DFT results

compound, space group, theory, remark, relative energy E_rel (reference: C2221 structure) [meV atom⁻¹]
tetragonal perovskite barium titanium oxide, -, rigid-ion Morse (force field), doubtful, -29.95
low quartz (silicon dioxide), -, SevenNet-0 (machine-learned potential), -, 5.44
rutile GeO2, P42/mnm, SevenNet-0+D3(BJ) (machine-learned potential), -, -111.1